Calculated properties

r²SCAN+rVV10 gives Br-covered Ir(100) at a coverage of 6.8 Br atoms/nm², starting from the clean surface (surface area of 1.18 nm² per cell) (remark: from a provisional projection) an initial-state average ICOHP of the back bonds to Ir left unbroken, for surface Ir that gains 1 added Br neighbors of -1.62 eV and a final-state average ICOHP of the unbroken back bonds to Ir of surface Ir atoms having 1 added Br neighbours of -1.54 eV.
r²SCAN on r²SCAN+rVV10 geometries predicts that a surface Hf atom (bonded to 6 O, and to S of the adsorbate; 1.1 Å below the adsorbate-free surface's top heavy atom) beside intact adsorbed EtSH on hydroxylated m-HfO2(001) at a bridging OH coverage of 7.6 nm⁻² (areal coverage of 0.95 per square nanometer) has a Bader effective charge of hafnium in the ground state of 2.60 e and a Bader charge on core-ionised Hf, counting the hole's positive charge of 2.73 e.
r²SCAN+rVV10 gives the reaction Si2Cl6(g) → Si2Cl5* + Cl* (dissociative adsorption) at two bonded surface atoms (bare Ge and bare Ge) on Ge(110) surface with its remaining dangling bonds terminated by H (A = 1.36 nm² per surface cell) (remark: this method missed its lab check on barriers) a transition-state energy relative to the adsorbed state of 0.51 eV, a transition state energy with respect to the isolated reactants of 0.06 eV, an activation energy for the back reaction of 1.51 eV and a max(E_j − E_i) over all states i and later states j of the reaction path of 0.51 eV.
HSE predicts that a substitutional Te impurity at the O site (TeO) in α-quartz SiO2 (P3221) (charge +1, spin 1/2, about C1 symmetry, nucleus: O with 2 Si at 1.60 to 1.62 Å, 3.07 Å from the atom with the most spin) has an isotropic hyperfine interaction with the oxygen-17 nucleus of -5.79 MHz, a uniaxial hyperfine constant b of the oxygen-17 nucleus (A∥ = a + 2b) of -3.32 MHz, a ¹⁷O nuclear quadrupole coupling e²Qq/h of -4.97 MHz, a quadrupolar asymmetry parameter η_Q of 0.22, a Voronoi atomic spin population ρ of 0.023 electrons and a net s-electron spin within the atom's projector augmented-wave sphere of 0.001 electrons.
r²SCAN ΔSCF gives a Mo atom (bonded to 1 H at 1.89 Å and 8 Mo at 2.62 to 3.19 Å; bonded to the added H; in the electrode's outer plane) at H on O's site (1.0 Å outside the electrode's outer plane) in a stack of amorphous Al2O3 between Mo(110) electrodes with 6.2 more O per nm² (remark: atoms' shifts narrowly missed their lab check; one small model of the interface; the stack has a lower, rebuilt form) a Fermi-level-referenced Mo 3d5/2 binding energy (calibrated with one measured line) of 227.99 eV and a Mo 3d XPS chemical shift from the mean line of the electrode interior in the defect-free stack of -0.07 eV.
ωB97X-D3(BJ) gives WO2Cl2 + PH3 → WO2(PH2)Cl + HCl (gas-phase protonolysis) a reacting W-Cl bond length in reactant 1 of 2.25 angstrom, a Mayer bond order in reactant 1 of the W–Cl bond involved in the reaction of 1.09, a W Hirshfeld charge (first reactant) of 0.78 e, a reacting H-P bond distance in reactant 2 of 1.42 angstrom and a Mayer bond order in reactant 2 of the H–P bond involved in the reaction of 0.98.
HSE gives an O vacancy with added N near the interface of amorphous HfO2 on amorphous InGaZn4O7 (1.8 Å into the amorphous InGaZn4O7 from interface 1) (remark: one site in one model; a lower structure may be missing; the defect moves or rebonds away from this site; includes a wider rearrangement of the stack; not checked against measurements) an energy required to remove the N atom to a free atom, with the Fermi level at the VBM of amorphous InGaZn4O7 of 7.25 eV and an energy gain on capture of a free N atom (positive if bound), Fermi level at the centre of the a-InGaZn4O7 gap of 3.58 eV.
r²SCAN predicts that an O atom (bonded to 1 In and 3 Ga; 1.83 Å from the defect) at an O vacancy (charge +2; the missing O was bonded to 1 In and 2 Ga; nearest metals In at 2.2 Å, Ga at 2.4 Å, Ga at 2.8 Å, Ga at 2.9 Å and Zn at 3.0 Å) in amorphous indium gallium zinc oxide with an atomic ratio of In:Ga:Zn = 1:3:2 (remark: such values missed their lab check; a learned potential made the glass) has a NQCC C_Q for ¹⁷O of 1.63 MHz and a η_Q of 0.46.
HSE06 ΔSCF on r²SCAN+rVV10 geometries predicts that a surface Mg atom (bonded to 5 O, and to O of the adsorbate; 0.1 Å above the adsorbate-free surface's top heavy atom; one of 4 alike) beside intact adsorbed Ti(OiPr)4 on bare MgO(100) (coverage 0.57 per nm²) (remark: its lab check passed, but had no case like this; its calibration, in a metal, may not carry over) has a Mg 2p3/2 binding energy (referenced to the vacuum level of the adsorbate-free surface, calibrated to one measured line) of 53.81 eV.
HSE predicts that a S–Mg defect pair (SC–MgC) in C (Fd-3m) (charge -1, spin 1/2, about Cs symmetry, nucleus: Mg with 9 C at 1.80 to 2.34 Å and 1 S at 2.12 Å, part of the defect, 2.12 Å from the atom with the most spin) (remark: this charge is never the stable one; probably depends on the cell's size; the isotropic part lacks core polarization) has a ²⁵Mg isotropic hyperfine coupling constant of 0.36 MHz and a b(²⁵Mg) = (A∥ − a)/2 of -0.11 MHz.
r²SCAN on HSE06 geometries gives Ca on Ga's site next to In on Ga's site in wurtzite GaN (P63mc) (charge +1, spin 1, about Cs symmetry, nucleus: Ga with 4 N at 1.93 to 1.96 Å, 1.96 Å from the atom with the most spin, mean of 2 alike) a ⁶⁹Ga nuclear quadrupole coupling eQV_zz/h of 17.2 MHz and a Voronoi atomic spin population ρ of -0.007 electrons.
HSE gives a vacancy–Al defect pair (VO–AlGe) in argutite (GeO2) (charge 0, spin 1/2, about C2v symmetry, nucleus: O with 3 Ge at 1.87 to 1.93 Å, 1.87 Å from the atom with the most spin) (remark: this charge is never the stable one) a ¹⁷O A-tensor eigenvalue of smallest magnitude of -147 MHz, an intermediate-magnitude principal value of the ¹⁷O hyperfine tensor of -149 MHz, a ¹⁷O principal hyperfine coupling constant (largest in magnitude) of -197 MHz and a core-polarization contribution to the ¹⁷O isotropic hyperfine coupling constant of 9.53 MHz.